First-principles data

At the HSE06 on r2SCAN geometries level, a Zn atom (bonded to 4 O at 1.94 to 2.01 Å) in a-InGaZnO4 obtained at a quenching rate of 3 K ps⁻¹ (pristine structure from quench run 4) (remark: such values missed their lab check; a learned potential made the glass) shows a C_Q (e²qQ/h) of ⁶⁷Zn of 18.0 MHz.